DFT results

Compound & Symmetry & Case & Theory & Remark & Specific surface energy [J/m^2] \\
\hline
CaZrO$_3$(010) surface & Cmcm, No. 63 & 15.5 Å thin film & hybrid DFT (HSE06) & - & 1.6 \\
V$_7$Ge(100) surface & I4/mmm, No. 139 & 4.2 Å thin film & DFT (PBEsol) & - & 2.5 \\
Ti$_5$VRh$_6$(001) surface & Immm, No. 71 & 6.0 Å thin film & DFT (PBEsol) & - & 2.4 \\
NiAu$_2$Zn$_3$(110) surface & P4/mmm, No. 123 & 8.5 Å thin film & PET-OMat-S (machine-learned potential) & - & 0.9 \\
FeCo4Ni8 & C2/m & (100) surface, 7.8 Å film & PET-OMat-S (machine-learned potential) & - & 2.6 \\
Ti$_4$InSnC$_2$(11$\bar{2}$0) surface & P$\bar{6}$m2, No. 187 & 4.7 Å thin film & DFT (r2SCAN) & - & 2.2 \\
CaCu$_8$As$_4$(101) surface & I4/m, No. 87 & 3.6 Å thin film & DFT (PBEsol) & - & 1.0 \\
BaLaCuS$_3$(010) surface & P2$_1$/m, No. 11 & 4.1 Å thin film & AM05 & doubtful: it includes the strain energy of another functional's geometry & 0.6 \\
SrAgIn2 & R-3m & (11-20) surface, 7.0 Å film & DFT (r2SCAN) & - & 0.7 \\
CaZr$_4$Zn$_5$(110) surface & P4/mmm, No. 123 & 4.7 Å thin film & DFT (PBEsol) & - & 1.5 \\
Cs$_2$BiF$_6$(111) surface & Fm$\bar{3}$m, No. 225 & 21.5 Å thin film & r2SCAN+SOC & doubtful: it includes the strain energy of another functional's geometry & 0.1 \\
LiMoOsAl(110) surface & F$\bar{4}$3m, No. 216 & 10.6 Å thin film & optB86b-vdW & doubtful: it includes the strain energy of another functional's geometry & 2.5 \\